First-principles data

NpSe2S in P21/m, monoclinic; r2SCAN+rVV10; formation energy: -1.3 eV per atom
TlTiF5 (thallium titanium fluoride) in Imma, orthorhombic; r2SCAN; electrons per atom (filled shells, Tl 6s): 1.9; band centre from the valence band top (filled shells, Tl 6s): -1.25 eV; electrons per atom (filled shells, Tl 6p): 0.3; band centre from the valence band top (filled shells, Tl 6p): -3.30 eV; electrons per atom (filled shells, Ti 3d): 1.7; band centre from the valence band top (filled shells, Ti 3d): -4.14 eV